the (11-20) wurtsalt ZnZrN2 surface (P3m1) was studied in band alignment in G0W0 (on r2SCAN's bands) (remark: a learned potential puts a cut that couldn't be used 0.16 J/m² lower), where its E_vac − E_VBM at the G0W0 level equals 4.94 eV and its EA (G0W0) equals 1.78 eV.